Calculated properties

Formula, Symmetry, Case, Functional, Remark, Result
a-InGaO (In:Ga = 1:5), -, "Ga atom (bonded to 5 O; 3.06 Å from the defect) at interstitial H (charge +1; as a hydroxyl; nearest metals Ga at 2.5 Å, In at 2.6 Å, Ga at 2.6 Å, Ga at 2.7 Å and In at 2.8 Å)", r2SCAN, such values missed their lab check; a learned potential made the glass, quadrupole coupling C_Q of ⁷¹Ga 21.3 MHz; field-gradient asymmetry η 0.61
"amorphous multicomponent oxide with In, Ga and Zn cations in a mole ratio of 1:4:1", -, "Zn atom (bonded to 5 O; to 4 O without the defect; 3.08 Å from the defect) at an O vacancy with one H 2.6 Å away (charge -1; as H on metal; the missing O was bonded to 1 In and 2 Ga; the metals nearest to the vacant site are Ga at 1.4 Å, In at 1.9 Å, Ga at 2.1 Å, Zn at 3.1 Å and Ga at 3.4 Å)", r2SCAN, "such values missed their lab check; a learned potential made the glass; metals trap two of the electrons, and in HSE06 such forms are almost never as stable as charge +1", quadrupole coupling C_Q of ⁶⁷Zn 15.5 MHz; field-gradient asymmetry η 0.78
alpha-Al₂O₃, R3̄c, "Hf replacing Al (HfAl), charge state -1, free-carrier scattering neglected, defect concentration 1 × 10²⁰ cm⁻³", HSE06 (partly with r2SCAN force constants) + T-matrix and Boltzmann transport, the same calculation in r2SCAN missed its lab check on dopants that give free carriers, mean phonon-defect scattering rate from the mass change alone (2 THz) 4.0 ns⁻¹; mean phonon-defect scattering rate from the mass change alone (3 THz) 62 ns⁻¹; mean phonon-defect scattering rate from the mass change alone (4 THz) 550 ns⁻¹; mean phonon-defect scattering rate from the mass change alone (6 THz) 85 ns⁻¹; mean phonon-defect scattering rate from the mass change alone (8 THz) 69 ns⁻¹; mean phonon-defect scattering rate from the mass change alone (12 THz) 42 ns⁻¹
2H-MoS₂, P6₃/mmc, "Se replacing S (SeS), 2H polytype, at the measured lattice, charge 0, atom: Mo with 5 S at 2.40 Å and 1 Se at 2.52 Å, 2.5 Å from the defect", r2SCAN ΔSCF, "such values missed their lab check, which had only other elements", core-level Mo 3d binding-energy shift (relative to the perfect crystal) -0.07 eV; initial-state part of the Mo 3d shift (relative to the perfect crystal) -0.06 eV; final-state (screening) part of the Mo 3d shift (relative to the perfect crystal) -0.01 eV
gas-phase dissociative ionization e⁻ + WO2(NEt2)2 → WO(NEt2)2⁺ + O + 2 e⁻, -, -, PBE0-D3(BJ)//ωB97X-D3(BJ), not checked against measurements, thermochemical threshold energy at 0 K 13.15 eV
reaction Ir(EtCp)(cod)* + H* → Ir(cod)* + EtCpH* on Ir(211), -, "EtCpH: 1-ethylcyclopentadiene, cod: 1,5-cyclooctadiene", optB88-vdW//rev-vdW-DF2, "the same calculation in rev-vdW-DF2 missed its lab check; an adsorbate's ring lies on the surface, and has nearly left its metal; the saddle is only one stage's, and another may be higher; the barrier may be far too high, as the path may not begin at the reactant's lowest pose; DFT didn't follow the whole path", activation barrier from the separately adsorbed reactants 1.47 eV
amorphous Ga-Zn oxide (Ga:Zn = 5:1), -, "O atom (bonded to 2 Ga and 1 Zn at 1.82 to 2.00 Å) (the lower in coupling of 2 such), defect-free, quenched sample 8", HSE06 on r2SCAN geometries, such values missed their lab check; a learned potential made the glass, quadrupole coupling C_Q of ¹⁷O 5.50 MHz
the aqueous reaction H2O + GeH2F(SiH3) → GeH2F(OH) + SiH4, -, "undissociated molecules at 1 mol/L in pure water, no explicit solvent", PBE0-D3(BJ)/SMD//B3LYP-D4, checked against only a few measurements, Gibbs energy of reaction at 25 °C -22.0 kJ/mol
the reaction CH3CH2OH* → CH2CH2OH* + H* on Ru(0001) precovered with 1.9 (MeCp) per nm², -, 1.59 nm² cell, optB88-vdW//rev-vdW-DF2, the same calculation in rev-vdW-DF2 missed its lab check on clean surfaces' barriers, activation barrier from the adsorbed reactant 1.03 eV; reverse activation barrier from the separately adsorbed products 1.06 eV
β-Si₃N₄(0001) surface with 6.0 NH₂ and 6.0 NH groups per nm², -, "Sb atom (in C4H12N2Sb; bonded to 2 N, and to N of the surface) of the adsorbed product of the step N-H* + Sb(NMe2)3 → N-Sb(NMe2)2* + HNMe2, surface coverage 0.67 nm⁻²", r2SCAN on r2SCAN+rVV10 geometries, "the product may have lower forms; less sure, as electrons probably drifted into a level that the hole pulls down", "Bader charge of Sb (with the core hole, counting its charge) 1.86 e; adsorbate's gain of Bader electrons with the core hole (which overstates the charge transfer) 0.28"
ferroelectric LiTaO₃, R3c, Nb replacing Li (NbLi), r2SCAN with HSE06 band edges, less sure for a partly filled d or f shell; an unsure finite-size correction; the host's gap is unsure, transition level above valence band (+4/+3) 3.86 eV; transition level below conduction band (+4/+3) 1.58 eV
rutile TiO₂, P4₂/mnm, "Hg replacing Ti (HgTi), M_tot = 1 μ_B at q = -1, M_tot = 0 μ_B at q = -2", HISS, one charge is never the lowest (negative U); depends on the cell's size; such values missed their lab check, "relaxation energy (charge -1, from the geometry of charge -2) 0.99 eV; Huang Rhys factor (charge -1, from the geometry of charge -2) 19; effective phonon energy (charge -1, along the -1/-2 configuration coordinate) 45 meV; relaxation energy (charge -2, from the geometry of charge -1) 1.08 eV; Huang Rhys factor (charge -2, from the geometry of charge -1) 22; effective phonon energy (charge -2, along the -1/-2 configuration coordinate) 44 meV"
"SrO-terminated (001) face of tetragonal SrTiO₃, bare to begin with, after each of 5.0 O per nm² is replaced by 2 F", -, "removal of one surface atom as SrF2(g), simulation cell with a 1.21 nm² cross-section parallel to the surface", HSE06//r2SCAN+rVV10, "not checked against measurements; a rebuilt layer, which a real surface needn't reach; an upper bound", "removal energy (at the easiest site found, with any ligands taken from the surface) 4.40 eV"
"slab of AlN(0001) passivated with NH₂ on ¾ of its uppermost Al atoms and NH₃ on the remaining ¼, at an added HF coverage of 2.0 per nm²", -, simulation cell with a 1.00 nm² cross-section parallel to the surface, r2SCAN+rVV10, the polar slab has an unscreened field, number of broken back bonds in the cell 0
amorphous As2Se3, -, "reaction As-Se + HF → As-F + H-Se of one molecule with one As-Se bond, at one 2.4 Å bond picked as typical, with the attacked As bonded to 3 Se, and the leaving Se to 2 As at an angle of 106° to the bond, in the product", r2SCAN+rVV10, a learned potential made the glass, Bader charge of the attacked As 1.00 e; Bader charge of the leaving Se -0.09 e; Bader charge of the molecule's F -0.70 e; Bader charge of the transferred H -0.08 e
"SiC (polytype 3C, space group F-43m, dopant Be, Si-site dopant occupancy 6.25%, concentration 3.0×10²¹ cm⁻³)", -, "periodic impurity array (q = 0), undoped r2SCAN latt. params., site sym. -43m, w/o SOC", LAK on r2SCAN geometries, "not checked against measurements; another form is close in energy, and other methods may prefer it", share of the conduction band edge on Be 1.2 %; spin splitting of the conduction band edge (minority minus majority) -0.002 eV
InGaZnO₄, P2/m, "Sn–W complex (SnIn–WIn), ordered cation arrangement, In site with 6 O at 2.19 Å average plus In site with 6 O at 2.19 Å average, magnetization 1 μB in charge state +3, 2 μB in charge state +2, metastable geometry in charge state +3", DD-r2SCAN, the pair isn't bound at some charges; such values missed their lab check, "relaxation energy (charge +3, from the geometry of charge +2) 1.05 eV; Huang Rhys factor (charge +3, from the geometry of charge +2) 25; effective phonon energy (charge +3, along the +3/+2 configuration coordinate) 36 meV; relaxation energy (charge +2, from the geometry of charge +3) 1.09 eV; Huang Rhys factor (charge +2, from the geometry of charge +3) 27; effective phonon energy (charge +2, along the +3/+2 configuration coordinate) 35 meV"
gaseous Ti(NCO)(NMe2)3, -, name: tris(dimethylamido)(isocyanato)titanium, binary-encounter-Bethe (BEB) theory on Hartree-Fock orbitals with an ωB97M-V threshold, not checked against measurements, "electron-impact ionization rate coefficient (Maxwellian electrons, kT = 2 eV) 1.1e-15 m³/s; electron-impact ionization rate coefficient (Maxwellian electrons, kT = 3 eV) 7.1e-15 m³/s; electron-impact ionization rate coefficient (Maxwellian electrons, kT = 5 eV) 4e-14 m³/s; electron-impact ionization rate coefficient (Maxwellian electrons, kT = 10 eV) 2e-13 m³/s"
AlClI₂(ads) → AlClI(ads) + I(ads) on Al-terminated D023-ZrAl₃(110), -, -, rev-vdW-DF2, this method puts whole depositions too far uphill, reaction energy (each species adsorbed separately) -0.15 eV
"amorphous multicomponent oxide with In, Ga and Zn cations in a mole ratio of 2:1:2", -, "O atom (bonded to 2 In, 1 Ga and 1 Zn at 1.82 to 2.40 Å), sample 7, generated by quenching, no defect introduced", r2SCAN, such values missed their lab check; a learned potential made the glass, quadrupole coupling C_Q of ¹⁷O -3.16 MHz; field-gradient asymmetry η 0.87
"w-Al₀.₈₆B₀.₁₄N(0001) capacitor (Mo(111) electrodes, shorted, V = 0)", -, "8 cation planes thick, ordered alloy with zigzag chains of the rarer cation, bcc Mo strained to fit the film, abrupt single-domain model, at the interface that the polarization points toward", r2SCAN+rVV10, not checked against measurements; the film reconstructed here, areal density of contacts from the film's Al to the electrode's Mo 23.3 per nm²; shortest length of contacts from the film's Al to the electrode's Mo 2.59 Å; mean length of contacts from the film's Al to the electrode's Mo 2.87 Å
atomic H adsorbed on Ru/Si-terminated CsCl-type RuSi(110) precovered with 16.5 Ru per nm², -, 0.97 nm² cell, optB88-vdW//rev-vdW-DF2, the same calculation in rev-vdW-DF2 missed its lab check on clean surfaces; the program warned about an electronic state, formation energy (against H2(g)) -0.61 eV; change in adsorption energy from the clean surface (positive if weaker) -0.42 eV
a-InGaO (In:Ga = 1:1), -, "O atom (bonded to 3 In and 1 Ga; 3.30 Å from the defect) at interstitial H (charge +1; as a hydroxyl; nearest metals In at 2.6 Å, In at 2.6 Å, In at 3.0 Å, In at 3.4 Å and In at 3.4 Å)", r2SCAN, such values missed their lab check; a learned potential made the glass, quadrupole coupling C_Q of ¹⁷O -1.47 MHz; field-gradient asymmetry η 0.73
"bare θ-TaN(0001), ending in Ta", -, "C atom (in CH3O; bonded to 3 H and O) of reacted MeOH (split into CH3O (on Ta) and H (on Ta)), surface coverage 1.12 nm⁻²", r2SCAN ΔSCF on r2SCAN+rVV10 geometries, "not checked against measurements; the surface is metastable, as it has a lower form; other products may be lower", "core-level C 1s binding-energy shift (relative to C bonded to 3 H and O in gaseous MeOH, after adding the adsorbate-free surface's work function) -0.90 eV; initial-state part of the C 1s shift (relative to C bonded to 3 H and O in gaseous MeOH, after adding the adsorbate-free surface's work function) 1.87 eV; final-state (screening) part of the C 1s shift (relative to C bonded to 3 H and O in gaseous MeOH, after adding the adsorbate-free surface's work function) -2.77 eV"